With DFT (PBEsol), we obtain for Au5Ga (R32) (+2% biaxial strain in the (11-20) plane) a density of states within about 0.2 eV of the Fermi energy of 0.332 states/eV per atom and a mean in-plane stress σ_∥ (positive = tensile) of 1.514 GPa.

With optB88-vdW, we obtain for cubic ZnZr (Pm-3m) (remark: without LO-TO splitting) a maximum zone-center phonon frequency (no LO-TO splitting) of 167 cm-1.

Calculations on cubic mercury chromium sulfide (HgCr2S4) (Fd-3m) (-3% [001] uniaxial strain) with DFT-LDA yield a magnetic moment per atom of 0.85 Bohr magnetons per atom. When unstrained HgCr2S4 (spinel, Fd-3m) is measured, the saturation moment per atom is 0.764 μB.

With PBE+U, we obtain for orthorhombic CaNi4O6 (Cmcm) a largest local spin magnetic moment μ_spin of 1.660 μB.

With DFT (PBEsol), we obtain for monoclinic Mo2N4NbZr (P2/m) an E_form of -0.96 eV per atom.

Calculations on monoclinic GaTe4V (P2/m) with PBE+D3(BJ) yield a volume per atom of 25.6 A^3/atom.

With DFT-LDA, we obtain for tetragonal CS2Ti2 (I4/mmm) (+1.12% [110]/[001] shear strain) a density of states within about 0.2 eV of the Fermi energy of 0.329 states/eV per atom.

With DFT (PBE), we obtain for monoclinic AlMo2N4W (Cm) (+2.25% (001) biaxial strain, out-of-plane dimension fixed) an average distance from each atom to its closest neighbor of 1.958 angstrom, a minimum first-shell distance around Mo of 2.020 angstrom and a maximum first-shell Mo–neighbour separation r_max of 2.146 angstrom.